Calculated properties

## hcp Cd
BLYP results
lattice parameter along the a axis: 3.059 Å
lattice parameter c: 6.729 Å
measured: a = 2.979, c = 5.618 Å (distorted hcp, 299 K)

## LaNiO2 [P4/mmm]
r2SCAN+D3 results
B0: 164 GPa

## CrP4 [C2/c]
HSE06+D3 results
formation energy: -0.3 eV atom⁻¹

## ScOs2 [P63/mmc]
r2SCANh results
magnetic moment per atom: 0.1 μB/atom